{"compound": "free-standing (011) slab of polar orthorhombic (Pca21) HfO₂ with 8 cation layers", "system": "c as the polar axis, negative surface decorated with H⁺ and positive surface with OH⁻, 3 of each per 1×2 cell of area 74 Å²", "method": "LDA on r2SCAN+rVV10 geometries", "remark": "not checked against measurements; includes the effect of the field from its faces' net charge; it may have no barrier to the lower form; only metastable", "surface excess energy per unit area relative to the parent crystal and gaseous H₂O at 0 K, averaged over both sides [J/m^2]": 1.203, "energy above the monoclinic bulk (space group P21/c), with H₂O referenced to the free molecule at 0 K [meV per cation]": 397.1}
{"compound": "Ta at the Σ13 (31-40)[0001] symmetric tilt grain boundary in hcp Ru", "system": "one solute atom per 0.83 nm²", "method": "RPBE", "remark": "only its sign in r2SCAN was checked against measurements; the host has moments that may be an artifact", "change in Griffith work of interfacial separation per solute atom (Rice-Wang, negative if embrittling), solute kept at the site where cleavage finds it [eV]": 0.58}
{"compound": "the gas-phase dissociation SnMe3(dmp) → SnMe2(dmp) + CH3", "system": "dmp: 3-dimethylaminopropyl", "method": "ωB97M-V//ωB97X-D3(BJ)", "remark": "not checked against measurements", "bond dissociation energy at 0 K [eV]": 2.94}
{"compound": "oxygen vacancy in amorphous indium–gallium–zinc oxide (In:Ga:Zn atomic ratio 10:1:1)", "system": "averaged over O sites with 2 In + 2 Zn neighbours", "method": "r²SCAN", "remark": "a learned potential made the glass; not checked against measurements", "energy referenced to the average over O sites, charge +2 [eV]": -0.22}
{"compound": "gas-phase dissociation BH3(NMe3) → BH2(NMe3) + H", "method": "r2SCAN-D4//ωB97X-D3(BJ)", "remark": "not checked against measurements", "bond dissociation energy at 0 K [eV]": 4.11}
{"compound": "sinoite (disilicon dinitride oxide)", "system": "O on the N site neighboring the N vacancy, charge -1, spin 1/2, about C1 symmetry, nucleus: Si with 1 O at 1.64 Å and 3 N at 1.69 to 1.75 Å, 3.31 Å from the atom with the most spin", "method": "HSE", "remark": "the isotropic part lacks core polarization", "smallest-magnitude principal value of the ²⁹Si hyperfine tensor [MHz]": -56.3, "²⁹Si A-tensor principal component of second-largest magnitude [MHz]": -56.5, "²⁹Si A-tensor eigenvalue of greatest magnitude [MHz]": -66.4}
{"compound": "W(110) (clean surface)", "system": "reaction Mo(NtBu)2(NMe2)2 → Mo(NtBu)(NMe2)2* + NtBu* (Mo(NtBu)2(NMe2)2 = bis(tert-butylimido)bis(dimethylamido)molybdenum) at a full inhibitor layer of acetic acid (bound by AcOH → C2H3O2* + ½ H2; 7.4 per nm²), simulation cell cross-section 1.48 nm²", "method": "r2SCAN+rVV10", "remark": "not checked against measurements; a surface atom is drawn up, over an unknown barrier; from a constrained structure, not a true saddle", "ETS relative to the separated reactants [eV]": 7.96, "activation barrier from the adsorbed state [eV]": 8.65, "transition-state destabilization by the inhibitor (positive if raised), inhibited minus uninhibited surface at their respective best sites [eV]": 13.14}
{"compound": "hydroxylated (0001) surface of wurtzite ZnO with 5.6 bridging OH groups per nm²", "system": "C atom (in C2F3O2; bonded to 2 O and C) of the adsorbed product of the step OH* + CF3COOH → O2CCF3* + H2O, adsorbed at a surface density of 0.92 × 10¹⁴ per cm²", "method": "PBEsol ΔSCF on r2SCAN+rVV10 geometries", "remark": "its lab check passed, but had no case like this; the slab has an unscreened polarization field; the slab's own field lowers the top's lines by roughly 0.2 eV against the substrate's; the product may have lower forms; less sure, as electrons probably drifted into a level that the hole pulls down", "binding energy Eb of the carbon 1s level with respect to the vacuum level of the surface without adsorbates (calibrated to one measured line) [eV]": 292.02}
{"compound": "H-terminated Si(110) except at the reaction site", "system": "reaction GeH3* + H* → GeH2* + H2(g) (elimination from an adsorbed fragment; the group's H leaves with the other site's H) at two bonded surface atoms (Ge-GeH3 and Ge-H), periodic surface cell, 1.25 nm²", "method": "transition-state theory on RPBE//r2SCAN+rVV10", "remark": "not checked against measurements; may be too high, as the path was followed without spin", "base-10 logarithm of the barrier-crossing rate constant in s⁻¹ at 400 °C": 0.3, "base-10 logarithm of the barrier-crossing rate constant in s⁻¹ at 600 °C": 3.2, "base-10 logarithm of the barrier-crossing rate constant in s⁻¹ at 800 °C": 5.1, "base-10 logarithm of the barrier-crossing rate constant in s⁻¹ at 1000 °C": 6.4}
{"compound": "substitutional aluminum on an tantalum site in a-Ru₃₇Ta₃₇N₂₆", "system": "mean of the per-site values", "method": "r²SCAN", "remark": "not checked against measurements; a learned potential made the glass; only 2 sites gave a value", "substitutional energy with respect to bulk aluminum and bulk tantalum [eV]": 0.76}
{"compound": "the product complex of the gas-phase ligand exchange Co(CH2CHCH2)(CO)3 + Zn(C2H5)2 → Co(C2H5)(CO)3 + Zn(CH2CHCH2)(C2H5)", "system": "singlet", "method": "ωB97M-V//ωB97X-D3(BJ) (ωB97X-V for some structures)", "remark": "not checked against measurements", "enthalpy at 298 K with respect to the infinitely separated reactants [kJ/mol]": 25.2}
{"compound": "a-In–Ga–Zn–O with cation ratio In:Ga:Zn = 2:1:1", "system": "In atom (bonded to 6 O; to 5 O without the defect; 3.77 Å from the defect) at interstitial H (charge -1; as H on metal; nearest metals In at 1.8 Å, In at 1.9 Å, Ga at 2.8 Å, In at 3.4 Å and Ga at 3.5 Å)", "method": "r²SCAN", "remark": "not checked against measurements; a learned potential made the glass; usually not the lowest form at this charge; without the cell's charged background, about 0.2 eV higher per unit of positive charge; with the core hole its sign may differ", "initial-state In 1s core-level binding energy shift relative to the In average in the defect-free film [eV]": 0.00, "In 1s BE shift (initial state only, same atom, defective minus pristine) [eV]": 0.14}
{"compound": "CsCl-type IrAl(110)–Cl–CsCl-type IrAl(110) junction with 7.9 Cl atoms per nm²", "system": "written bottom/top, parallel close-packed rows", "method": "r2SCAN + Landauer transport", "remark": "this method missed its lab check on sharp joins of pure metals; an idealized interface", "Sharvin-corrected specific resistance [fΩ m²]": 12.0, "1 − T̄ (T̄ = mean electron transmission probability) [%]": 78.8, "G/A (Landauer) [×10¹⁵ S/m²]": 0.06541}
{"compound": "amorphous InGaZnO₄ with a low mass density of 5.53 g cm⁻³", "system": "O atom (bonded to 1 Ga and 2 Zn at 1.83 to 1.88 Å), non-defective cell, melt-quench realization 4", "method": "HSE06 on r2SCAN geometries", "remark": "such values missed their lab check; a learned potential made the glass", "C_Q (e²qQ/h) of ¹⁷O [MHz]": 4.01}
{"compound": "initially clean Mo(110) surface with Br at a coverage of 4.8 × 10¹⁴ cm⁻²", "system": "recoil ejection of Br from the surface, 0.84 nm² slab at 0 K, outermost Br with 3 bonds to substrate Mo, launched at 4.395 eV along the outward normal, single run", "method": "r2SCAN molecular dynamics", "remark": "the fragment may still share charge with the slab where its flight was stopped", "peak retarding force on the recoiling bromine atom [eV/Å]": 1.92, "displacement of Br along the outward surface normal at the maximum restoring force [Å]": 0.70, "exit angle relative to the surface normal as the bromine breaks free [°]": 4, "surface-parallel component of the Br kinetic energy at escape [eV]": 0.00, "lattice kinetic energy as the departing Br atom clears the slab [eV]": 0.08, "maximum atomic displacement in the slab as the Br atom clears the surface [Å]": 0.16}
{"compound": "gas-phase dissociative electron attachment e⁻ + SiH3(NHMe) → SiH3⁻ + NHMe", "method": "PBE0-D3(BJ)//ωB97X-D3(BJ)", "remark": "not checked against measurements", "thermochemical threshold at 0 K [eV]": 2.56}
{"compound": "β-Si3N4(10-10) with 4.5 NH2 and 4.5 NH per nm²", "system": "etch step (*N)3Si(NH2) + HF(g) → (*N)3SiF + NH3(g) (HF replacing NH2), 1.32 nm² cell", "method": "RPBE//r2SCAN+rVV10", "remark": "r2SCAN+rVV10 missed its lab check on barriers; a higher saddle may lie on the way; the saddle covers only a later part of the step", "activation energy from the adsorbed state [eV]": 1.32, "TS energy relative to isolated reactants [eV]": 0.80}
{"compound": "single Sc atom on suspended single-layer 1H-NbS₂ with one V_S in the top face", "system": "adsorption from the upper side, 47 sheet atoms per supercell", "method": "rev-vdW-DF2", "electron work function at the surface on the atom's side [eV]": 5.02}
{"compound": "solid Mo(C11H19N2)2(NtBu)2 (C11H19N2 has SMILES CC(C)(C)c1cc(C(C)(C)C)[n-]n1)", "system": "molecular solid, P21/c, 4 f.u. per primitive cell", "method": "PBE0-D4//rev-vdW-DF2", "remark": "the same calculation in rev-vdW-DF2 missed its lab check on differences between like compounds", "magnitude of the static lattice energy (vibrations neglected) [kJ/mol]": 124.8, "enthalpy of sublimation at 298 K, estimated as the static sublimation energy minus 2RT [kJ/mol]": 119.8, "D4 vdW part of the vibrationless sublimation energy [kJ/mol]": 154.6}
{"compound": "one In atom on free-standing monolayer 1H-WSe2 with O in place of one Se of the upper face", "method": "r2SCAN+rVV10", "remark": "this method missed its lab check", "binding strength at the deepest site, measured from the isolated atom (positive if bound) [eV]": 1.33, "ETS − E_free atom for penetration through the sheet [eV]": 4.41, "relative energy of the deepest site (zero: In atom in its bulk) [eV]": 1.32, "energy change on moving one In atom from the bulk to the transition state for crossing the sheet [eV]": 7.06, "ΔE_min (ref. adatom on pristine sheet) [eV]": -0.50, "transition-state energy for passing through the sheet, relative to an adatom on the pristine sheet [eV]": 5.24}
{"compound": "methylated silica glass (SiCOH) with three Si atoms for every two methyl groups (simulation cell Si₂₇C₁₈O₄₅H₅₄)", "system": "one Ar atom, closest guest–host pair Ar···H at 2.58 Å, in one cell's bottleneck centred 1.71 Å from the nearest atom of the glass without the guest", "method": "r2SCAN+rVV10", "remark": "the glass is a bond-switching model", "hop length d over the migration barrier [Å]": 5.0, "largest net atomic displacement in the glass network on barrier crossing [Å]": 0.5, "ETS − E(shallower site) for that single hop at coarser settings [eV]": 0.11, "energy barrier for that single jump from its lower-energy side at coarser settings [eV]": 0.17}
{"compound": "gaseous Ni(CO)3(OH2)", "system": "name: aquatricarbonylnickel", "method": "binary-encounter-Bethe (BEB) theory on Hartree-Fock orbitals with an ωB97M-V threshold", "remark": "not checked against measurements; its ionization threshold is unsure; Hartree-Fock's electronic state may differ from DFT's", "Maxwellian-averaged ionization rate coefficient at an electron temperature of 2 eV [m³/s]": 2.8e-16, "Maxwellian-averaged ionization rate coefficient at an electron temperature of 3 eV [m³/s]": 1.8e-15, "Maxwellian-averaged ionization rate coefficient at an electron temperature of 5 eV [m³/s]": 1.1e-14, "Maxwellian-averaged ionization rate coefficient at an electron temperature of 10 eV [m³/s]": 6.6e-14}
{"compound": "a-HfO₂ film with TaN(001) top and bottom electrodes and 4.8 × 10¹⁴ extra O atoms/cm²", "system": "interface no. 2", "method": "LAK", "remark": "one small model of the interface; the same calculation in HSE06 failed its lab check on electron barriers", "valence band offset between the electrode Fermi level and the oxide VBM [eV]": 3.45}
{"compound": "Si substituting for Mo at the coincidence interface of tetragonal MoSi2(110) with Ta-terminated WC-type TaN(0001)", "system": "substituting on the most open Mo site, one antisite atom per 0.71 nm², matched at 4:9 surface cells, rotated by 0.1°, TaN strained by 2.8% and 2.5%", "method": "r²SCAN", "remark": "not checked against measurements; an idealized interface, with no sites tried inside the TaN", "E_seg relative to a substitutional site in bulk MoSi₂ (negative if bound) [eV]": -4.16}